First-principles data

When a shorted capacitor of tetragonal (P4mm) PbTiO3 (001) between Ru-ended RuAl(001) electrodes (16 cation planes thick, ending in TiO2 below and PbO above, CsCl-type RuAl strained to fit the film, abrupt single-domain model, polarized away from the top interface, planes counted from the interface that the polarization points away from) is calculated with r²SCAN+rVV10 (remark: not checked against measurements; the electrode is strained by up to 8.0%), the out-of-plane polar cation-anion offset in cation plane 13 is 0.39 Å, the out-of-plane polar cation-anion offset in cation plane 14 is 0.29 Å, the out-of-plane polar cation-anion offset in cation plane 15 is 0.34 Å and the out-of-plane polar cation-anion offset in cation plane 16 is 0.27 Å. When the elementary step H2O* ⟶ OH* + H* on a Rh(111) surface precovered with hexafluoroacetylacetonate at 1.3 nm⁻² (1.57 nm² cell, hfac: hexafluoroacetylacetonate) is calculated with harmonic transition-state theory on optB88-vdW//rev-vdW-DF2 (remark: the same calculation in rev-vdW-DF2 missed its lab check on clean surfaces' barriers), the log10 of the forward rate constant in s⁻¹ (200 °C) is 1.3, the log10 of the forward rate constant in s⁻¹ (300 °C) is 3.4, the log10 of the forward rate constant in s⁻¹ (400 °C) is 4.9 and the log10 of the backward rate constant in s⁻¹ (300 °C, per site at unit coverages) is 6.3. We ran r²SCAN+rVV10 on a gain peak (mostly the umbrella of CH3 bonded to Mo) in the infrared difference spectrum (after less before, reacting groups only, field normal to the surface, 20 cm-1 line width) of the step O-MoCl4* + AlMe3 → O-MoMeCl3* + AlMe2Cl (earlier: MoCl5 binds at O-H and loses Cl as HCl) on α-cristobalite SiO2(101) with 4.9 single silanols per nm² (1.6 nm² cell) (remark: such values missed their lab check in r2SCAN+rVV10; the product may have lower forms) and found that its harmonic wavenumber is 1182 cm-1. We ran DFT-PBEsol on atomic bromine adsorbed on the (111) surface of Cu in Fm-3m, cubic (surface: vicinal (557) (no reconstruction), step: type A (close-packed, square microfacet), terrace width: 12.4 Å, coverage: 1 Br per 7.6 Å of step, site: terrace-center hcp, coordination: 3 terrace Cu) (remark: converged only to about 0.04 eV) and found that its change in the work function from the clean surface's is 0.01 eV.